{"compound": "hexagonal Cu5 W1", "space_group": "#182", "system": "Nb_W, 16.7% Nb substitution", "method": "GGA-PBEsol", "lattice constant a [Å]": 4.459, "lattice constant c [Å]": 8.550, "mean distance from the doped site to its 12 nearest neighbours [Å]": 2.611, "change in volume per atom [%]": 0.475}
{"compound": "orthorhombic ordered Hf₀.₂₅Zr₀.₇₅N", "space_group": "#69", "method": "GGA-PBE", "lattice constant a [Å]": 6.479, "lattice constant b [Å]": 6.485, "lattice constant c [Å]": 9.154, "density [g/cm³]": 8.776, "mean distance to the nearest neighbour [Å]": 2.275, "mean distance from N to its 6 nearest neighbours [Å]": 2.291}
{"compound": "alpha-tungsten trioxide", "space_group": "#129", "expt.": "a = 5.25, c = 3.915 Å (α (tetragonal), phase stable 720 to 900 C)", "method": "GGA-PBEsol", "lattice constant a [Å]": 5.338, "lattice constant c [Å]": 3.913}
{"compound": "Mg3Cd3SeTe5", "space_group": "P3m1", "system": "Ga substituting for Mg (site 2 of 3), 1 in 9", "method": "r²SCAN", "lattice constant a [Å]": 4.558, "lattice constant c [Å]": 22.26, "mean distance from the doped site to its 4 nearest neighbours [Å]": 2.792, "change in volume per atom [%]": 0.108}
{"compound": "Hf2ZrTi2N5", "space_group": "Imm2", "system": "C substituting for N (site 4 of 5), 10% C", "method": "r²SCAN", "lattice constant a [Å]": 3.146, "lattice constant b [Å]": 4.455, "lattice constant c [Å]": 15.71, "mean distance from the doped site to its 6 nearest neighbours [Å]": 2.173, "change in volume per atom [%]": 0.762}
{"compound": "HfTiC", "space_group": "R3m", "method": "GGA-PBEsol", "lattice constant a [Å]": 3.165, "lattice constant c [Å]": 14.90, "density [g/cm³]": 9.187, "mean distance to the nearest neighbour [Å]": 2.156, "shortest distance between two atoms [Å]": 2.108}
{"compound": "β-tin-type indium antimonide", "space_group": "#119", "system": "Sn_Sb, doped with 12.5% tin and biaxially strained by -0.8% in the (001) plane", "method": "GGA-PBEsol", "lattice constant a [Å]": 5.763, "lattice constant c [Å]": 3.189, "mean distance from the doped site to its 6 nearest neighbours [Å]": 3.051, "change in volume per atom [%]": 0.354}
{"compound": "trigonal As3 Ga1 In2", "space_group": "#156", "system": "Cd_In (site 1 of 2), 1 of 8 replaced", "method": "GGA-PBE", "lattice constant a [Å]": 4.256, "lattice constant c [Å]": 10.53, "mean distance from the doped site to its 4 nearest neighbours [Å]": 2.639, "change in volume per atom [%]": -0.386}